First-principles data

[DFT-PBE] CaHfTa2O8 (No. 3), -0.8% uniaxial strain parallel to [001] (remark: doubtful): effective mass of electrons = 2.18 m_0
[PBE+SOC] NaAgCl2 (No. 156): effective mass of electrons = 0.40 m_0
[DFT-PBEsol] GaAl6As7 (No. 160): effective mass of electrons = 0.09 m_0
[PBE+D3(BJ)] Br2Cl3F3 (Cm), -3.6% uniaxial strain along [010] (remark: doubtful): effective mass of electrons = 1.01 m_0